Calculated properties

r2SCAN run on SrVTeO6 (No. 163) finished: O 2p PDOS per atom integrated over occupied states = 5.0, centre of gravity of the occupied O 2p states with respect to the top of the valence band = -4.02 eV
r2SCAN run on Sc3Ni2Zn (No. 123) finished: Sc 3d PDOS per atom integrated over occupied states = 2.0, mean energy of the filled scandium 3d states measured from the Fermi level = -1.99 eV, Ni 3d PDOS per atom integrated over occupied states = 8.9, mean energy of the filled nickel 3d states measured from the Fermi level = -2.14 eV, Zn 3d PDOS per atom integrated over occupied states = 9.9, mean energy of the filled zinc 3d states measured from the Fermi level = -7.25 eV
r2SCAN run on Al2O3 (P1) finished: Al 3p PDOS per atom integrated over occupied states = 0.7, centre of gravity of the occupied Al 3p states with respect to the top of the valence band = -4.26 eV, O 2p PDOS per atom integrated over occupied states = 5.2, centre of gravity of the occupied O 2p states with respect to the top of the valence band = -3.15 eV
r2SCAN run on LaMg15 (P-6m2) finished: La 5d PDOS per atom integrated over occupied states = 3.9, mean energy of the filled lanthanum 5d states measured from the Fermi level = -1.14 eV, La 4f PDOS per atom integrated over occupied states = 0.1, mean energy of the filled lanthanum 4f states measured from the Fermi level = -1.02 eV
r²SCAN+U run on CsIn2NpBr6 (R3) finished: Np 5f PDOS per atom integrated over occupied states = 4.2, centre of gravity of the occupied Np 5f states with respect to the top of the valence band = -0.47 eV, Br 4p PDOS per atom integrated over occupied states = 5.4, centre of gravity of the occupied Br 4p states with respect to the top of the valence band = -2.52 eV
r2SCAN run on Sc2Co5SnSi2 (No. 127) finished: Sc 3d PDOS per atom integrated over occupied states = 1.9, mean energy of the filled scandium 3d states measured from the Fermi level = -2.23 eV, Co 3d PDOS per atom integrated over occupied states = 8.0, mean energy of the filled cobalt 3d states measured from the Fermi level = -2.00 eV, Sn 5s PDOS per atom integrated over occupied states = 1.4, mean energy of the filled tin 5s states measured from the Fermi level = -8.24 eV
r2SCAN run on KPd(SO4)2 (C2/m) finished: O 2p PDOS per atom integrated over occupied states = 4.8, centre of gravity of the occupied O 2p states with respect to the top of the valence band = -3.67 eV
r²SCAN+U run on BaFe2CmO5 (P4/mmm) finished: occupation number n_5f per Cm atom = 7.1, centroid of the occupied Cm 5f PDOS (VBM set to zero) = -2.37 eV, O 2p PDOS per atom integrated over occupied states = 5.1, centre of gravity of the occupied O 2p states with respect to the top of the valence band = -4.15 eV